[r2SCAN+rVV10] Ga₅Mn₂Hf (C2/m, #12), zirconium substituting for hafnium, on 1 of 4 sublattice sites (remark: doubtful: it includes the strain energy of another functional's geometry): substitution energy = -0.45 eV
[DFT-r2SCAN] (001) spinel manganese dioxide surface, film thickness 8.0 Å (remark: not the ground state): ionization energy = 6.34 eV
[DFT-PBEsol] Co₂GdB₂ (I4/mmm, #139): lattice constant a = 3.518 Å, lattice constant c = 9.416 Å, density = 8.459 g/cm³, mean distance to the nearest neighbour = 2.160 Å, shortest distance between two atoms = 1.981 Å; vs measured: a = 3.575, c = 9.561 Å (ThCr2Si2 type)
[r2SCAN+SOC] (001) CuPt₂ surface (Pnma, #62), film thickness 8.1 Å: density of states within about 0.2 eV of the Fermi level = 0.938 states/eV per atom
[DFT-PBEsol] (112̄0) SnTi₄C₂Se surface (P6̄m2, #187), film thickness 4.8 Å: surface energy = 2.20 J/m²
[DFT-HSE06] γ-titanium aluminide (P4/mmm, #123), lutetium substituting for titanium, on 1 of 16 sublattice sites: density of states within about 0.4 eV of the Fermi level = 0.586 states/eV per atom
[DFT-r2SCAN] Pt₇Mn (I4/mmm, #139), iron substituting for manganese, on 1 of 4 sublattice sites: lattice constant a = 5.557 Å, lattice constant c = 7.834 Å, mean distance from the doped site to its 12 nearest neighbours = 2.758 Å, change in volume per atom = -0.258 %
[DFT-HSE06] KLiCu2Cl4 (I222), (010) surface, 11.0 Å film: mean distance to the nearest neighbour = 2.302 Å, distance between the film's outermost nuclei = 10.19 Å, shortest distance between two atoms = 2.133 Å
[DFT-r2SCAN] Mo₃VTa₂ (P4/mmm, #123): theoretical band gap = 0.00 eV
[DFT-PBEsol] D022 NbAl3 (I4/mmm), Rh substituting for Nb, 1 in 9: density of states within about 0.4 eV of the Fermi level = 0.199 states/eV per atom
[DFT-PBEsol] Ta₃B₄ (Immm, #71): density of states within about 0.4 eV of the Fermi level = 0.269 states/eV per atom
[DFT (LDA)] In3GaAl3N7 (R3m), neutral Al vacancy (site 2 of 3), 42-atom cell, from the pure elements (remark: doubtful: it includes the strain energy of another functional's geometry): formation energy = 8.44 eV